First-principles data

## L12 Ag<sub>3</sub>Mg
rev-vdW-DF2 results
ΔH<sub>f</sub>: -0.17 eV per atom

## Ga4NSb2As (space group I-42m)
WC results
remark: doubtful: it includes the strain energy of another functional's geometry
ΔH<sub>f</sub>: -0.07 eV per atom

## YInSe<sub>2</sub> (space group R-3m, rhombohedral)
PET-OMAD-S (machine-learned potential) results
ΔH<sub>f</sub>: -1.29 eV per atom

## Ta<sub>2</sub>W<sub>2</sub>Ru (space group C2/m, monoclinic)
r2SCAN+SOC results
ΔH<sub>f</sub>: -0.08 eV per atom